First-principles data

optB86b-vdW on r2SCAN geometries predicts that dissolved Ru in NbN in P-6m2 (rich limits set by the pure elements or spontaneous vacancies, ignoring other compounds) (remark: the same calculation in r2SCAN missed its lab check) has an equilibrium activation energy for diffusion by the Nb vacancy mechanism, relative to its most stable site (Nb-rich limit) of 5.86 eV and an activation energy for Nb-vacancy-mediated diffusion at equilibrium under N-rich conditions, referenced to the most stable site of 3.19 eV.

optB86b-vdW on r2SCAN geometries gives solute W atoms in tetragonal N3Nb4 in I4/mmm (chemical-potential range limited by precipitation of the pure elements or by vacancies forming spontaneously, without other compounds as competing phases) (remark: the same calculation in r2SCAN missed its lab check) an equilibrium activation energy for diffusion by the Nb vacancy mechanism, relative to its most stable site (Nb-rich limit) of 5.57 eV and an activation energy for Nb-vacancy-mediated diffusion at equilibrium under N-rich conditions, referenced to the most stable site of 3.56 eV.

RPBE on r2SCAN geometries gives dissolved Si in Nb2N in P-31m (rich limits set by the pure elements or spontaneous vacancies, ignoring other compounds) (remark: the same calculation in r2SCAN missed its lab check) an equilibrium activation energy for diffusion by the Nb vacancy mechanism, relative to its most stable site (Nb-rich limit) of 5.87 eV and an activation energy for Nb-vacancy-mediated diffusion at equilibrium under N-rich conditions, referenced to the most stable site of 3.61 eV.